First-principles data

Compound  Symmetry  System  Theory  Remark  Calculated smallest direct gap [eV]  measured
Sc2Se3 (scandium sesquiselenide)  Pnma  (001) plane strained biaxially by +4.5%  AM05  doubtful: the gap is so narrow that the bands may be crossed or inverted  0.084  unstrained Sc2Se3 (Fddd): band gap = 2.13 eV